1. Li3ScTi4Co2Ni3Ge5 (C2), temperature: 600, bands: hse06, carriers: holes, doping: 21: strained cells' stresses (r²SCAN+rVV10) longitudinal elastic modulus (AMSET input) 271 GPa
2. barium lead silicide BaPbSi (Pmn2<sub>1</sub>), temperature: 300: DFT (r2SCAN) c-axis κ<sub>lat</sub> at 300 K from first-principles Boltzmann transport (r²SCAN) 0.46 W/m-K
3. BiLa<sub>8</sub>P<sub>6</sub>S (Fm-3m): DFT (r2SCAN) mass per unit volume 5.57 g/cm3, energy above the convex hull of competing phases 53 meV atom⁻¹, cohesive energy per atom 5.38 eV atom⁻¹, DOS at the Fermi level 0.18 per eV per atom
4. barium titanium ruthenium oxide Ba<sub>3</sub>TiRuO<sub>6</sub> (R-3c): DFT (PBEsol) theoretical smallest direct gap 1.17 eV